Task: estimate the PBE+D3(BJ) result for HfSnS₂Se₂ (P3m1) (-1.5% biaxial strain in the (0001) plane).
Answer: V/N 23.2 Å3/atom

Task: estimate the GGA-PBEsol result for MgInTe₂I (P2/m) (on the lattice of MgInSe2I).
Answer: average nearest-neighbour interatomic distance 2.747 Å and mean distance between the tellurium site and the 3 closest atoms 2.765 Å